According to DFT-r2SCAN, P replacing Hf in monoclinic hafnium oxide (P21/c) (net spin 1 μB at charge 0 and 0 μB at charge -1) (remark: one charge is never the lowest (negative U); the host also self-traps holes; such values missed their lab check) has an emission FWHM at 0 K for hole capture in charge state -1 of 0.53 eV.
At the DD-r2SCAN level, Ni replacing Ga in beta-gallium oxide (on the Ga site with 6 O neighbours at a mean 2.00 Å, net spin 1 μB at charge 0 and 2 μB at charge -1) (remark: the host also self-traps holes; such values missed their lab check) shows an emission FWHM at 0 K for hole capture in charge state -1 of 0.51 eV.
At the HISS level, the Al–Au complex (Al(Si)–Au(Si)) in c-silicon (net spin 2 μB at charge 0 and 1 μB at charge -1) (remark: the spin is unsure; such values missed their lab check) shows a 0 K emission peak width (FWHM) for capture of a CBM electron by the 0 charge state of 0.12 eV and an emission FWHM at 0 K for hole capture in charge state -1 of 0.12 eV.
According to DFT-HSE06, Ni replacing Si in zinc-blende Si0.5Ge0.5 (F-43m) (an ordered alloy, net spin 2 μB at charge 0 and 1 μB at charge -1) (remark: the same atoms are lower as another defect; the spin is unsure; such values missed their lab check) has a 0 K emission peak width (FWHM) for capture of a CBM electron by the 0 charge state of 0.05 eV and an emission FWHM at 0 K for hole capture in charge state -1 of 0.09 eV.
At the HISS level, F replacing C in 4H-silicon carbide (on the hexagonal site of C, net spin 1 μB at charge 0 and 0 μB at charge -1, in a metastable form at charge 0) (remark: such values missed their lab check) shows an emission FWHM at 0 K for hole capture in charge state -1 of 0.51 eV.
According to DD-r2SCAN, P on Si's site next to a vacancy of O in α-quartz SiO2 (P3221) (net spin 0 μB at charge +3 and 1 μB at charge +2, in a metastable form at charge +2) (remark: it has rearranged away from the named sites; the pair isn't bound at some charges; an unsure charge correction; such values missed their lab check) has an emission FWHM at 0 K for hole capture in charge state +2 of 0.75 eV.
At the DD-r2SCAN level, W on Hf's site in HfZrO4 (Pc) (net spin 1 μB at charge +1 and 2 μB at charge 0) (remark: such values missed their lab check) shows a 0 K emission peak width (FWHM) for capture of a CBM electron by the +1 charge state of 0.56 eV.
According to DFT-r2SCAN, interstitial Pt in β-Si3N4 (P63/m) (net spin 1 μB at charge -1 and 0 μB at charge -2) (remark: one charge is never the lowest (negative U); such values missed their lab check) has a 0 K emission peak width (FWHM) for capture of a CBM electron by the -1 charge state of 0.59 eV and an emission FWHM at 0 K for hole capture in charge state -2 of 0.56 eV.
At the DFT-r2SCAN level, a substitutional Fe dopant in C (carbon) (Fd-3m) (net spin 0 μB at charge 0 and 1 μB at charge -1) (remark: such values missed their lab check) shows a 0 K emission peak width (FWHM) for capture of a CBM electron by the 0 charge state of 0.24 eV and an emission FWHM at 0 K for hole capture in charge state -1 of 0.24 eV.
At the HISS level, a Ga-site vacancy in wurtzite gallium nitride (net spin 0 μB at charge +1 and 1 μB at charge 0, in a metastable form at charge 0) (remark: the spin is unsure; may be a broken-symmetry spin state; such values missed their lab check) shows a 0 K emission peak width (FWHM) for capture of a CBM electron by the +1 charge state of 0.42 eV and an emission FWHM at 0 K for hole capture in charge state 0 of 0.43 eV.
According to DFT-r2SCAN, Hg on Ge's site in diamond-cubic Ge (Fd-3m) (net spin 2 μB at charge 0 and 1 μB at charge -1) (remark: the spin is unsure; less sure for a partly filled level; depends on the cell's size; such values missed their lab check) has an emission FWHM at 0 K for hole capture in charge state -1 of 0.04 eV.
At the DFT-r2SCAN level, an interstitial Ir atom in corundum (alumina) (net spin 0 μB at charge +3 and 1 μB at charge +2, in a metastable form at charge +2) (remark: the same atoms are lower as another defect; such values missed their lab check) shows an emission FWHM at 0 K for hole capture in charge state +2 of 0.78 eV.